According to GGA-PBEsol, rhombohedral B6Si (R-3m) has an E_form of 0.06 eV atom⁻¹. When B6Si (phase not stated) is measured, the formation enthalpy is -117 kJ/mol.